r²SCAN gives LaPt5As (space group R-3m) a density of 15.63 g/cm³, a cohesive energy of 5.74 eV/atom and a states at Fermi level of 0.34 per eV per atom.
r2SCAN+U gives LiMn3O6 (space group Pnnm) a density of 4.53 g/cm³ and a states at Fermi level of 0.184 per eV per atom.
r2SCAN+rVV10 predicts that Rb4CdCl6 (space group R-3c) has a density of 3.26 g/cm³, an energy above competing phases of -17 meV/atom and a cohesive energy of 3.23 eV/atom.
r²SCAN gives Rb3TaS4 (space group I-43m) a density of 3.57 g/cm³, an energy above competing phases of 53 meV/atom and a cohesive energy of 4.21 eV/atom.
r2SCAN+rVV10 predicts that BiBr3 (space group Pnma) has a density of 5.92 g/cm³, an energy above competing phases of 36 meV/atom and a cohesive energy of 2.53 eV/atom. In the lab, BiBr3 (P21/c) shows a density of 5.7 g/cm³ (298 K) and a cohesive energy of 1.96 eV per atom (heats of formation).